Relaxed structures from a DFT study of the etch step (*Ge)(*GeH)2GeBr + Br(g) → (*GeH)2GeBr2 + *Ge• (Br• breaking the Ge-Ge back bond) on Ge(110), with one H on each top Ge atom

They can include metastable forms and reference structures, such as a clean host or a free molecule. Learned potentials proposed many of the starting structures, and made any amorphous part.

A slab (Br2Ge60H23, net moment 1 μB), relaxed in r2SCAN+rVV10 with the first 24 atoms held:
85
Lattice="11.9997 0 0 0 11.3135 0 0 0 25" pbc="T T F"
H 2 0.518 6
H 6 0.518 6
H 10 0.518 6
H 0 3.724 6
H 4 3.724 6
H 8 3.724 6
H 2 6.175 6
H 6 6.175 6
H 10 6.175 6
H 0 9.381 6
H 4 9.381 6
H 8 9.381 6
Ge 2 1.414 7.253
Ge 6 1.414 7.253
Ge 10 1.414 7.253
Ge 0 2.828 7.253
Ge 4 2.828 7.253
Ge 8 2.828 7.253
Ge 2 7.071 7.253
Ge 6 7.071 7.253
Ge 10 7.071 7.253
Ge 0 8.485 7.253
Ge 4 8.485 7.253
Ge 8 8.485 7.253
Ge 0 4.24 9.236
Ge 3.999 4.244 9.234
Ge 8 4.244 9.234
Ge 1.999 5.658 9.234
Ge 6 5.656 9.233
Ge 10 5.658 9.234
Ge 0 9.903 9.231
Ge 3.998 9.897 9.238
Ge 8.002 9.897 9.238
Ge 2.001 11.312 9.233
Ge 6 11.302 9.227
Ge 9.998 11.312 9.233
Ge 2.005 1.407 11.228
Ge 6 1.403 11.228
Ge 9.995 1.407 11.228
Ge 0 2.814 11.223
Ge 4.005 2.819 11.219
Ge 7.994 2.819 11.219
Ge 1.993 7.074 11.225
Ge 6 7.075 11.224
Ge 10.007 7.074 11.225
Ge 0 8.497 11.227
Ge 4.002 8.489 11.236
Ge 7.998 8.489 11.236
Ge 6 0.008 13.235
Ge 0 4.215 13.218
Ge 4.009 4.253 13.192
Ge 7.991 4.253 13.192
Ge 1.989 5.643 13.204
Ge 10.011 5.643 13.204
Ge 6 5.674 13.222
Ge 0 9.908 13.224
Ge 2.016 11.302 13.22
Ge 9.984 11.302 13.22
Ge 4.013 9.894 13.253
Ge 7.986 9.894 13.253
Ge 2.014 1.399 15.203
Ge 9.986 1.399 15.203
Ge 0 2.78 15.195
Ge 1.986 7.062 15.176
Ge 6 7.075 15.216
Ge 10.014 7.062 15.176
Ge 3.984 8.437 15.209
Ge 8.016 8.437 15.209
Ge 0 8.46 15.177
Ge 3.833 3.016 15.285
Ge 8.167 3.016 15.285
Ge 6 2.382 16.257
H 3.385 4.076 16.31
H 8.615 4.076 16.31
H 0 3.681 16.444
H 6 6.143 16.442
H 1.954 6.177 16.435
H 10.046 6.177 16.435
H 0 9.344 16.438
H 2.034 0.518 16.463
H 9.965 0.518 16.463
H 3.925 9.303 16.475
H 8.074 9.303 16.475
Br 6 0.109 16.836
Br 6 3.461 18.339

A slab (Br2Ge60H23, net moment 1 μB), relaxed in r2SCAN+rVV10 with the first 24 atoms held:
85
Lattice="11.9997 0 0 0 11.3135 0 0 0 25" pbc="T T F"
H 2 0.518 6
H 6 0.518 6
H 10 0.518 6
H 0 3.724 6
H 4 3.724 6
H 8 3.724 6
H 2 6.175 6
H 6 6.175 6
H 10 6.175 6
H 0 9.381 6
H 4 9.381 6
H 8 9.381 6
Ge 2 1.414 7.253
Ge 6 1.414 7.253
Ge 10 1.414 7.253
Ge 0 2.828 7.253
Ge 4 2.828 7.253
Ge 8 2.828 7.253
Ge 2 7.071 7.253
Ge 6 7.071 7.253
Ge 10 7.071 7.253
Ge 0 8.485 7.253
Ge 4 8.485 7.253
Ge 8 8.485 7.253
Ge 0 4.24 9.236
Ge 3.999 4.244 9.234
Ge 8 4.244 9.234
Ge 1.999 5.658 9.234
Ge 6 5.656 9.233
Ge 10 5.658 9.234
Ge 0 9.903 9.231
Ge 3.998 9.897 9.238
Ge 8.002 9.897 9.238
Ge 2.001 11.312 9.233
Ge 6 11.302 9.227
Ge 9.998 11.312 9.233
Ge 2.005 1.407 11.228
Ge 6 1.403 11.228
Ge 9.995 1.407 11.228
Ge 0 2.814 11.223
Ge 4.005 2.819 11.219
Ge 7.994 2.819 11.219
Ge 1.993 7.074 11.225
Ge 6 7.075 11.224
Ge 10.007 7.074 11.225
Ge 0 8.497 11.227
Ge 4.002 8.489 11.236
Ge 7.998 8.489 11.236
Ge 6 0.008 13.235
Ge 0 4.215 13.218
Ge 4.009 4.253 13.192
Ge 7.991 4.253 13.192
Ge 1.989 5.643 13.204
Ge 10.011 5.643 13.204
Ge 6 5.674 13.222
Ge 0 9.908 13.224
Ge 2.016 11.302 13.22
Ge 9.984 11.302 13.22
Ge 4.013 9.894 13.253
Ge 7.986 9.894 13.253
Ge 2.014 1.399 15.203
Ge 9.986 1.399 15.203
Ge 0 2.78 15.195
Ge 1.986 7.062 15.176
Ge 6 7.075 15.216
Ge 10.014 7.062 15.176
Ge 3.984 8.437 15.209
Ge 8.016 8.437 15.209
Ge 0 8.46 15.177
Ge 3.833 3.016 15.285
Ge 8.167 3.016 15.285
Ge 6 2.382 16.257
H 3.385 4.076 16.31
H 8.614 4.077 16.31
H 0 3.681 16.444
H 6 6.143 16.442
H 1.954 6.177 16.435
H 10.046 6.177 16.435
H 0 9.344 16.438
H 2.034 0.518 16.463
H 9.965 0.518 16.463
H 3.925 9.303 16.475
H 8.074 9.303 16.475
Br 6 0.109 16.836
Br 6 3.461 18.339

A slab (Br2Ge60H23, net moment 1 μB), relaxed in r2SCAN+rVV10 with the first 24 atoms held:
85
Lattice="11.9997 0 0 0 11.3135 0 0 0 25" pbc="T T F"
H 2 0.518 6
H 6 0.518 6
H 10 0.518 6
H 0 3.724 6
H 4 3.724 6
H 8 3.724 6
H 2 6.175 6
H 6 6.175 6
H 10 6.175 6
H 0 9.381 6
H 4 9.381 6
H 8 9.381 6
Ge 2 1.414 7.253
Ge 6 1.414 7.253
Ge 10 1.414 7.253
Ge 0 2.828 7.253
Ge 4 2.828 7.253
Ge 8 2.828 7.253
Ge 2 7.071 7.253
Ge 6 7.071 7.253
Ge 10 7.071 7.253
Ge 0 8.485 7.253
Ge 4 8.485 7.253
Ge 8 8.485 7.253
Ge 0 4.24 9.237
Ge 4 4.244 9.234
Ge 8 4.244 9.234
Ge 2 5.658 9.234
Ge 6 5.656 9.233
Ge 10 5.658 9.234
Ge 0 9.903 9.231
Ge 3.999 9.897 9.238
Ge 8.001 9.897 9.238
Ge 2.002 11.312 9.233
Ge 6 11.303 9.228
Ge 9.998 11.312 9.233
Ge 2.005 1.406 11.228
Ge 6 1.399 11.228
Ge 9.995 1.406 11.229
Ge 0 2.813 11.222
Ge 4.006 2.817 11.218
Ge 7.993 2.817 11.218
Ge 1.993 7.075 11.224
Ge 6 7.075 11.223
Ge 10.006 7.074 11.224
Ge 0 8.498 11.227
Ge 4.003 8.49 11.237
Ge 7.997 8.489 11.237
Ge 6 0.01 13.24
Ge 0 4.213 13.216
Ge 4.008 4.253 13.19
Ge 7.991 4.253 13.19
Ge 1.988 5.642 13.201
Ge 10.011 5.642 13.201
Ge 6 5.674 13.221
Ge 0 9.908 13.226
Ge 2.016 11.302 13.221
Ge 9.983 11.302 13.222
Ge 4.015 9.894 13.255
Ge 7.985 9.893 13.255
Ge 2.014 1.4 15.203
Ge 9.986 1.399 15.204
Ge 0 2.781 15.194
Ge 1.985 7.058 15.175
Ge 6 7.072 15.217
Ge 10.015 7.059 15.174
Ge 3.982 8.433 15.209
Ge 8.017 8.433 15.209
Ge 0 8.458 15.177
Ge 3.833 3.017 15.283
Ge 8.167 3.017 15.282
Ge 6 2.374 16.245
H 3.392 4.077 16.311
H 8.609 4.077 16.311
H 0 3.682 16.443
H 6 6.139 16.443
H 1.953 6.173 16.432
H 10.047 6.173 16.432
H -0.001 9.34 16.44
H 2.036 0.52 16.464
H 9.965 0.521 16.465
H 3.921 9.296 16.477
H 8.079 9.297 16.477
Br 5.999 0.091 16.788
Br 6.001 3.418 18.344
